rutile SnO2 in P42/mnm, Ca on Sn's site, charge +1, spin 3/2, about Cs symmetry, nucleus: Sn with 6 O at 1.99 to 2.15 Å, 2.15 Å from the atom with the most spin by DFT-HSE06 (remark: the ground state is unsure; the isotropic part lacks core polarization) => isotropic ¹¹⁹Sn hyperfine coupling a 43.8 MHz, axial ¹¹⁹Sn hyperfine coupling b (A∥ = a + 2b) 1.56 MHz